First-principles data

According to PW6B95-D3(BJ)//ωB97X-D3(BJ), the precursor complex in the gas-phase ligand metathesis of Rh(CH$_2$CHCH$_2$)(CO)$_2$ with In(CH$_3$)$_3$ giving Rh(CH$_3$)(CO)$_2$ and In(CH$_2$CHCH$_2$)(CH$_3$)$_2$ (calculated as a singlet) (remark: not checked against measurements) has an enthalpy at 298 K relative to the separated reactants of -48.5 kJ/mol.
According to ωB97M-V//ωB97X-D3(BJ), an intermediate of the gas-phase ligand exchange WHCl5 + BH3 → WH2Cl4 + BH2Cl (singlet, with both the old and the new bonds) (remark: not checked against measurements) has an enthalpy at 298 K relative to the separated reactants of -129.8 kJ/mol.
At the PBE0-D3(BJ)//ωB97X-D3(BJ) level, the precursor complex in the gas-phase ligand metathesis of BHCl$_2$ with AlH$_3$ giving BH$_2$Cl and AlH$_2$Cl (calculated as a singlet) (remark: not checked against measurements) shows an enthalpy at 298 K relative to the separated reactants of -95.2 kJ/mol.
According to ωB97M-V//ωB97X-D3(BJ), the reactant complex (RC) of the protolysis ReF$_6$(g) + N$_2$H$_4$(g) → Re(NH$_2$NH)F$_5$(g) + HF(g) (doublet state) (remark: not checked against measurements; spin-contaminated; strong spin-orbit coupling is left out) has an enthalpy at 298 K relative to the separated reactants of -73.0 kJ/mol.
At the r2SCAN-D4//ωB97X-D3(BJ) level, the WHCl$_4$···GeH$_3$Cl product complex formed by gas-phase ligand exchange between WCl$_5$ and GeH$_4$ (doublet state) (remark: not checked against measurements; strong spin-orbit coupling is left out) shows an enthalpy at 298 K relative to the separated reactants of 6.7 kJ/mol.
At the r2SCAN-D4//ωB97X-D3(BJ) level, the prereactive complex in the gas-phase abstraction reaction of O atoms with Al(C$_2$H$_5$)$_3$ forming Al(C$_2$H$_4$)(C$_2$H$_5$)$_2$ and OH (in the S = 1 spin state) (remark: not checked against measurements) shows an enthalpy at 298 K relative to the separated reactants of -238.7 kJ/mol.
At the ωB97M-V//ωB97X-D3(BJ) level, the PtHF$_5$···SiHCl$_2$F product complex formed by gas-phase ligand exchange between PtF$_6$ and SiH$_2$Cl$_2$ (in the S = 1 spin state) (remark: not checked against measurements; strong spin-orbit coupling is left out) shows an enthalpy at 298 K relative to the separated reactants of -267.6 kJ/mol.
According to PW6B95-D3(BJ)//ωB97X-D3(BJ), an intermediate of the gas-phase addition MoO2(acac)2 + BCl3 → MoO(BCl2O)(acac)2Cl (singlet, with both the old and the new bonds; acac: acetylacetonate) (remark: not checked against measurements) has an enthalpy at 298 K relative to the separated reactants of -20.1 kJ/mol.
At the ωB97M-V//ωB97X-D3(BJ) level, the reactant complex of the gas-phase oxidative addition Ir(hfac)(CO) + N2H4 → Ir(hfac)(NH2)2(CO) (singlet; hfac: hexafluoroacetylacetonate) (remark: not checked against measurements) shows an enthalpy at 298 K relative to the separated reactants of -224.6 kJ/mol.
At the PBE0-D3(BJ)//ωB97X-D3(BJ) level, the product complex of the gas-phase ligand exchange ZrH3F + SiH4 → ZrH4 + SiH3F (singlet) (remark: not checked against measurements) shows an enthalpy at 298 K relative to the separated reactants of 46.2 kJ/mol.
According to PW6B95-D3(BJ)//ωB97X-D3(BJ), the reactant complex of the gas-phase oxidative addition RhCl3 + SiHCl3 → RhH(SiCl3)Cl3 (singlet) (remark: not checked against measurements; a ground state's spin is unsure) has an enthalpy at 298 K relative to the separated reactants of -58.7 kJ/mol.
At the PW6B95-D3(BJ)//ωB97X-D3(BJ) level, the reactant complex of the gas-phase protolysis RuO(NH2)F3 + NH3 → RuO(NH2)2F2 + HF (singlet) (remark: not checked against measurements) shows an enthalpy at 298 K relative to the separated reactants of -70.1 kJ/mol.